{"formula": "ThOHCl", "sg": "R-3m", "case": "isolated sheet, 2 layers", "xc": "HISS", "ionization potential [eV]": 9.3}
{"formula": "MgZrRh", "sg": "Pnma", "xc": "DFT-PBEsol", "bulk elastic modulus [GPa]": 116}
{"formula": "LaIr2Al3", "sg": "Cmcm", "xc": "DFT-PBEsol", "DOS within ~0.4 eV of EF [states/eV per atom]": 0.469, "Hill-averaged shear modulus GH [GPa]": 54.48, "E_VRH [GPa]": 143.6, "polycrystalline Poisson's ratio ν (Hill average)": 0.318, "isotropic aggregate VP [km/s]": 4.705, "transverse elastic wave velocity in the polycrystal [km/s]": 2.430}
{"formula": "RbAmO2F2(11-20) surface", "sg": "R-3m", "case": "6.3 Å film", "xc": "DFT-PBEsol", "maximum site-projected spin moment [μB]": 3.465}
{"formula": "MoAl5", "sg": "P6322", "case": "Nb substitutional on Al (site 2 of 3), 1 in 40", "xc": "DFT-PBEsol", "DOS within ~0.4 eV of EF [states/eV per atom]": 0.255}
{"formula": "Ga2AlN2As", "sg": "P3m1", "case": "Cd substituting for Al (3-fold site), 1 in 6", "xc": "MVS", "DOS within ~0.4 eV of EF [states/eV per atom]": 0.065}
{"formula": "Ti2VC3(1 0 0) surface", "sg": "I4/mmm", "case": "4.5 Å film", "xc": "MGGAC", "remark": "doubtful", "DOS within ~0.2 eV of EF [states/eV per atom]": 0.408}
{"formula": "M-YTaO4", "sg": "C2/c", "case": "Cu substitutional on Ta, 25% Cu", "xc": "PBEsol+DMFT", "largest local d moment surviving at long times in the paramagnet [μB]": 0.025, "max. instantaneous d moment [μB]": 0.858}
{"formula": "Ca3Ni4In4", "sg": "I-43m", "case": "(001) surface, 11.5 Å film", "xc": "DFT-r2SCAN", "electron work function [eV]": 4.2}
{"formula": "Ca2Cu3O5", "sg": "Cmmm", "xc": "DFT-PBEsol", "remark": "without LO-TO splitting", "top zone-centre optical mode [1/cm]": 606}
{"formula": "TaRu2Pt", "sg": "P4/mmm", "xc": "DFT-HSE06", "DOS within ~0.4 eV of EF [states/eV per atom]": 0.505}
{"formula": "Y5Bi4Te", "sg": "I4/m", "case": "(110) surface, 13.9 Å film", "xc": "DFT-HSE06", "DOS within ~0.2 eV of EF [states/eV per atom]": 0.220}
{"formula": "CaCdCu4O6", "sg": "Pmm2", "xc": "SevenNet-0 (machine-learned potential)", "transverse elastic wave velocity in the polycrystal [km/s]": 2.170, "elastic Debye temperature θD [K]": 311.5}
{"formula": "Ga4AlP3Sb2", "sg": "Cm", "case": "Ge substituting for Ga (site 2 of 4), 1 in 12", "xc": "DFT-r2SCAN", "unit-cell parameter a [Å]": 13.54, "b lattice parameter [Å]": 4.045, "c lattice constant [Å]": 9.945, "mean dopant–neighbour distance over the 4 closest atoms [Å]": 2.553, "volume change per atom [%]": 0.497}
{"formula": "NbMo2SSe5", "case": "sheet", "xc": "HSE12", "DOS within ~0.4 eV of EF [states/eV per atom]": 0.198}
{"formula": "MgYCu2(1 1 0) surface", "sg": "Fm-3m", "case": "7.0 Å film", "xc": "r2SCAN+D3(BJ)+SOC", "specific surface energy [J/m^2]": 1.4}
{"formula": "Al2GaB3N6", "sg": "P31m", "xc": "PET-MAD-S 1.6 (machine-learned potential)", "bulk elastic modulus [GPa]": 266}
{"formula": "Rh2Sb(1 0 0) surface", "sg": "Pnma", "case": "5.7 Å film", "xc": "N12", "remark": "doubtful: it includes the strain energy of another functional's geometry", "specific surface energy [J/m^2]": 1.2}
{"formula": "Hf2CoSn", "sg": "P21/m", "xc": "optB88-vdW", "DOS within ~0.2 eV of EF [states/eV per atom]": 0.815}
{"formula": "TiMo5Al2", "sg": "R-3m", "case": "neutral missing Mo atom (next to 4 Al, 9 Mo and 1 Ti), 32-atom cell, from the pure elements", "xc": "DFT (LDA)", "remark": "doubtful: it includes the strain energy of another functional's geometry", "formation enthalpy [eV]": 0.8}
{"formula": "BaAu2SnSb", "sg": "I-4m2", "case": "neutral Sb-on-Sn antisite, 25-atom cell", "xc": "DFT-HSE06", "DOS within ~0.4 eV of EF [states/eV per atom]": 0.348}
{"formula": "ordered Hf0.5Ti1.5CN", "sg": "R3m", "xc": "DFT-PBEsol", "cell volume per atom [Å3/atom]": 10}
{"formula": "Hf3VS4Se4", "sg": "Pm", "xc": "DFT (LDA)", "DOS within ~0.4 eV of EF [states/eV per atom]": 0.363, "spin polarization near EF [%]": 61.79, "maximum site-projected spin moment [μB]": 1.051}
{"formula": "MAX-phase Ta2GaC", "case": "Co substitutional on Ta, 1 in 16", "xc": "DFT-r2SCAN", "substitutional energy [eV]": 2.3}
{"formula": "BaMgY2O5", "sg": "Immm", "xc": "mBEEF", "remark": "doubtful: it includes the strain energy of another functional's geometry", "ΔEf [eV atom⁻¹]": -3.5}
{"formula": "SrCaAuSi3", "sg": "Fmmm", "case": "As substituting for Si (site 1 of 2), 1 in 12", "xc": "r2SCAN+SOC", "substitutional energy [eV]": -0.2}
{"formula": "A15 V3Sn", "case": "Mo substitutional on vanadium, 16.7% Mo", "xc": "BEEF-vdW", "DOS within ~0.4 eV of EF [states/eV per atom]": 1.232}
{"formula": "BeInAlSe4", "sg": "I-4", "xc": "DFT (LDA)", "calculated width of the largest electronic gap close to EF [eV]": 1.409, "calculated HOMO-LUMO gap [eV]": 1.409}
{"formula": "In5Al2P7", "sg": "P1", "xc": "DFT-HSE06", "calculated width of the largest electronic gap close to EF [eV]": 2.036, "calculated HOMO-LUMO gap [eV]": 2.036}
{"formula": "HgZn2Te3(0 1 0) surface", "sg": "Imm2", "case": "19.7 Å film", "xc": "DFT-PBEsol", "CBM depth below vacuum [eV]": 4.1}
{"formula": "LaAl2Si2", "sg": "I4/mmm", "case": "neutral Si antisite on the Al site, 45-atom cell, from the pure elements", "xc": "DFT-r2SCAN", "formation enthalpy [eV]": 1.2}
{"formula": "HfCo6Zn5(0 1 0) surface", "sg": "Cmmm", "case": "6.1 Å film", "xc": "DFT-r2SCAN", "spin polarization near EF [%]": -29.14, "maximum site-projected spin moment [μB]": 1.542}